compound & case & functional & remark & adsorption energy prior to reaction, negative for binding [eV] & ΔE$_{rxn}$ from the separated reactants to the separated products [eV] & E(adsorbed products) − E(separated reactants), before desorption [eV] & desorption energy of the gaseous product [eV] \\
\hline
a-SiO$_{2}$ with 4.1 OH/nm² & reaction O-H* + Hf(NEtMe)4 → O-Hf(NEtMe)3* + HNEtMe (first ligand exchange), periodic surface cell, 1.45 nm² & r2SCAN+rVV10 & not checked against measurements; one patch of a glass that a learned potential made & -1.48 & -2.06 & -2.44 & 0.38 \\